Calculations on the reaction In(acac)2* + F* → In vacancy + InF(acac)2(g) at a top In atom (originally bonded to 6 F) on (01-12) surface of InF3 (1.17 nm² cell) with ωB97M-V//r2SCAN+rVV10 (remark: not checked against measurements; a state may be metastable; crowded by its periodic images) yield an E_des(etch product) of 3.96 eV. With r2SCAN-D4//ωB97X-D3(BJ), we obtain for the gas-phase dissociation BCl3(SMe2) → BCl3 + Me2S (remark: not checked against measurements) a dissociation energy at 0 K of 0.68 eV. With r2SCAN+rVV10, we obtain for polar o-ZrO2 with 3.12% of the cations replaced by Ca and 1.56% of the O sites left vacant as compensation (clamped to the polar phase's (111) plane at -2% biaxial strain, in its own lowest orientation, one quasi-random Zr31CaO63 cell) (remark: not checked against measurements) a total energy relative to the ferroelectric orthorhombic (Pca2_1) film of 0.0 meV per formula unit. With rev-vdW-DF2, we obtain for AlHI* on γ-TiAl(110) with Al termination (remark: some starts fell apart, so it may be short-lived) a Bader net charge Q_ads of -0.80 e, a ΔΦ (after minus before adsorption) at one adsorbate per 1.37 nm² of 0.33 eV and a highest-frequency harmonic mode of the adsorbate of 1267 1/cm.